Simulation summary

compound; space group; method; remark; energy of mixing from LaFeO3 and BiFeO3 in the R-3c structure [meV/atom]
rhombohedral LaBiFe2O6; R32; MACE-MPA-0 (machine-learned potential); doubtful: the cell and its end members may not have kept one structure; 16.50